DFT results

r²SCAN predicts that Ca2BN2H (space group Pnma) (at 300 K) has a lattice thermal conductivity within one 100 nm grain (a) of 2.4 W/(m K), a lattice thermal conductivity within one 100 nm grain (b) of 6.4 W/(m K) and a lattice thermal conductivity within one 100 nm grain (c) of 2.2 W/(m K).
r²SCAN gives orthorhombic CuInSnS₄ (space group Imma, orthorhombic) (temperature: 300 K) a lattice thermal conductivity within one 100 nm grain (a) of 2.5 W/(m K), a lattice thermal conductivity within one 100 nm grain (b) of 2.0 W/(m K) and a lattice thermal conductivity within one 100 nm grain (c) of 2.1 W/(m K).
r²SCAN+rVV10 predicts that rhombohedral Y₂CBr₂ (space group R3̄m, rhombohedral) (temperature: 300 K) has a lattice thermal conductivity within one 100 nm grain (a) of 6.6 W/(m K), a lattice thermal conductivity within one 100 nm grain (b) of 6.6 W/(m K) and a lattice thermal conductivity within one 100 nm grain (c) of 0.69 W/(m K).
r²SCAN gives orthorhombic CeScS₃ (space group Pnma, orthorhombic) (temperature: 300 K) a lattice thermal conductivity within one 100 nm grain (a) of 1.8 W/(m K), a lattice thermal conductivity within one 100 nm grain (b) of 1.8 W/(m K) and a lattice thermal conductivity within one 100 nm grain (c) of 1.5 W/(m K).